Computed values

| compound | system | theory | remark | shortest Sn–N bond [Å] | longest Sn–N bond length [Å] | length of the Sn-Ge bond to the substrate [Å] | Δz above the uppermost heavy atom of the adsorbate-free surface [Å] |
|---|---|---|---|---|---|---|---|
| bare Ge(100), with buckled dimers (p(2×2)) | Sn atom (in C6H18N3Sn; bonded to 3 N, and to Ge of the surface) of the adsorbed product of the step Sn(NMe2)4 → Sn(NMe2)3* + NMe2*, coverage 0.78 per nm² | r2SCAN+rVV10 | the product may have lower forms | 2.05 | 2.32 | 2.66 | 1.6 |